Within rev-vdW-DF2, the reaction Ta(N(CH3)2)(NH2)* + H* → Ta(NH2)* + HN(CH3)2* on N-terminated ε-TaN(10-11) (remark: this method missed its lab check) is found to have an energy barrier measured from the isolated adsorbed reactants of 2.30 eV.
*WF6 + *Si → *WF5 + *SiF on W(110) was studied in RPBE//rev-vdW-DF2 (remark: an adsorbed state has a lower form, perhaps behind a barrier), where its energy barrier measured from the isolated adsorbed reactants equals 0.65 eV.
Within RPBE//rev-vdW-DF2, *CH2C + *O → *CHC + *OH on Ir(211) (remark: a lower path, on which other bonds change too, may exist) is found to have an energy barrier measured from the isolated adsorbed reactants of 1.94 eV.
Within r²SCAN+rVV10//rev-vdW-DF2, the reaction of Rh(CH2CHCHCH2)* with O* forming Rh* and CH2CHCHCH2O* on Rh(211) (remark: the same calculation in rev-vdW-DF2 missed its lab check; the saddle is only one stage's, and another may be higher; DFT didn't follow the whole path; the slab's lower magnetic state isn't used) is found to have an energy barrier measured from the isolated adsorbed reactants of 1.99 eV.
Within optB88-vdW//rev-vdW-DF2, MoCl4(a) + Si(a) → MoCl3(a) + SiCl(a) on tetragonal MoSi2(112) (Si-terminated) (remark: the same calculation in rev-vdW-DF2 missed its lab check; the surface itself rearranges) is found to have an energy barrier measured from the isolated adsorbed reactants of 0.60 eV.
Within RPBE//rev-vdW-DF2, *CH3C(CH2)C(CH2)(CH3)O + *O → *CH3C(CH2)(O)C(CH2)CH2 + *OH on Ru(10-11) is found to have an energy barrier measured from the isolated adsorbed reactants of 1.63 eV.
Within rev-vdW-DF2, *AlH(CH3)2F + *TiF3 → *Ti(CH3)F3 + *AlH(CH3)F on Al-terminated Al3Ti(110) (remark: this method missed its lab check) is found to have an energy barrier measured from the isolated adsorbed reactants of 0.31 eV.
Cl* + Si3H8* → HCl* + SiH3SiH2SiH2* on Si-terminated C54-structured TiSi2(111) was studied in RPBE//rev-vdW-DF2, where its energy barrier measured from the isolated adsorbed reactants equals 1.12 eV.
the reaction Al(CH3CH(CH2)CH3)2* + TiBr4* → Al(CH3CH(CH2)CH3)2Br* + TiBr3* on Al-terminated γ-TiAl(110) was studied in optB88-vdW//rev-vdW-DF2 (remark: the same calculation in rev-vdW-DF2 missed its lab check; the program warned about an electronic state; close to its periodic image, so may depend on the cell's size; a lower minimum lies just before the saddle), where its energy barrier measured from the isolated adsorbed reactants equals 0.21 eV.
the step NH3* + F* → NH2* + HF* on NbSi2(10-12) with Si termination was studied in optB88-vdW//rev-vdW-DF2 (remark: the same calculation in rev-vdW-DF2 missed its lab check), where its energy barrier measured from the isolated adsorbed reactants equals 1.24 eV.
the reaction CH3C(CH)NC(CH3)NC(CH2)CH2* + O* → CH3C(C)NC(CH3)NC(CH2)CH2* + OH* on Cu(111) was studied in RPBE//rev-vdW-DF2, where its energy barrier measured from the isolated adsorbed reactants equals 1.50 eV.
*Ta(CH3)3Cl2 + *SiH3 → *Ta(CH3)3Cl + *SiH3Cl on Si-terminated TaSi2(10-12) was studied in r²SCAN+rVV10//rev-vdW-DF2 (remark: the same calculation in rev-vdW-DF2 missed its lab check; further bonds break past the saddle), where its energy barrier measured from the isolated adsorbed reactants equals 1.47 eV.